Simulation summary

monoclinic Na<sub>2</sub>GeSe<sub>3</sub> in P2<sub>1</sub>/c by vdW-DF3-opt2 (remark: doubtful: it includes the strain energy of another functional's geometry) => formation enthalpy -0.77 eV per atom
monoclinic NaLiPb<sub>2</sub>S<sub>3</sub> in Cm by DFT (PBEsol) => cell volume per atom 25.5 Å3/atom
BaLaAgS3 in C2/m, neutral Ag vacancy, 36-atom cell, from the pure elements by vdW-DF2 (remark: doubtful: it includes the strain energy of another functional's geometry) => formation energy E<sub>f</sub> 1.03 eV
orthorhombic Nb<sub>3</sub>Ag<sub>2</sub> in Fmmm by r2SCAN+SOC => DOS near E<sub>F</sub> (about ±0.4 eV) 0.623 states/eV per atom
tetragonal RhNi<sub>4</sub> in I4/mmm by MACE-MPA-0 (machine-learned potential) => c<sub>44</sub> 137.2 GPa, Poisson's ratio (Voigt–Reuss–Hill average) 0.303, longitudinal sound velocity v<sub>l</sub> (polycrystalline) 6.076 km/s, transverse acoustic velocity v<sub>T</sub> in polycrystalline form 3.231 km/s, Debye characteristic temperature from elastic data 473.4 K
orthorhombic Ti<sub>7</sub>Rh in Immm by DFT-LDA (remark: doubtful: it includes the strain energy of another functional's geometry) => formation enthalpy -0.20 eV per atom
hexagonal ZrFe<sub>3</sub>B<sub>2</sub> in P6/mmm, Ga on the B site, substituted fraction x = 1/12 by DFT (PBEsol) => DOS near E<sub>F</sub> (about ±0.4 eV) 0.848 states/eV per atom, DOS spin polarization near E<sub>F</sub> -40.06 %, net magnetic moment of the simulation cell (spin only) 15.55 μ_B, largest local magnetic moment (spin contribution) 1.033 μ_B
orthorhombic AgBiSBr<sub>2</sub> in Cmcm, Cl on the S site, substituted fraction x = 1/6 by HSE06+D3(BJ) (remark: doubtful: it includes the strain energy of another functional's geometry) => energy of substitution 0.58 eV
tetragonal RuNi<sub>6</sub>Cu in P4/mmm, neutral Ru vacancy, 32-atom host supercell by DFT (PBEsol) => DOS near E<sub>F</sub> (about ±0.4 eV) 1.529 states/eV per atom, DOS spin polarization near E<sub>F</sub> -19.54 %, net magnetic moment of the simulation cell (spin only) 8.53 μ_B, largest local magnetic moment (spin contribution) 0.412 μ_B
EuFe2Si2 in I4/mmm by DFT (PBEsol) (remark: doubtful) => bulk modulus B<sub>0</sub> 117 GPa
trigonal Cs<sub>2</sub>LiAlCl<sub>6</sub> in P-3m1, Sn on the Al site, with 16.7% tin by r2SCAN50 (remark: doubtful) => calculated widest DOS gap near the Fermi level E<sub>F</sub> 3.538 eV
Fe<sub>3</sub>Pt<sub>2</sub>, (001) film, ≈9-Å-thick layer, film plane {100} in the underlying cubic frame, outermost Fe exchanged for Mn by vdW-DF-cx+SOC => DOS near E<sub>F</sub> (about ±0.2 eV) 0.988 states/eV per atom, largest local magnetic moment (spin contribution) 3.706 μ_B, maximum magnitude of the site-projected orbital moment 0.055 μ_B